r2SCAN gives Ag5 Mg1 [C2/m, #12] an average interband ε₂ between 800 and 2500 nm of 12.
r2SCAN gives Sc1 Zr2 [C2/m, #12] an average interband ε₂ between 800 and 2500 nm of 42.
r2SCAN gives C1 In1 Nb2 [R-3m, #166] an average interband ε₂ between 800 and 2500 nm of 32.
r2SCAN predicts that Nb4Ru4Ir [I4/mmm] has an average interband ε₂ between 800 and 2500 nm of 52.
r2SCAN predicts that Pd5Pt4Ga4 [I4/m] has an average interband ε₂ between 800 and 2500 nm of 37.
r2SCAN predicts that Al1 Au2 Pd1 [Fmmm, #69] has an average interband ε₂ between 800 and 2500 nm of 33.
r2SCAN predicts that Au1 B2 Nb2 [Cmmm, #65] has an average interband ε₂ between 800 and 2500 nm of 30.
r2SCAN predicts that La3Pd3Ga8 [Immm] has an average interband ε₂ between 800 and 2500 nm of 31.